Computed values

According to DFT-r2SCAN, O₄TaTc (I4₁md) has a volume of 11 Å³ per atom.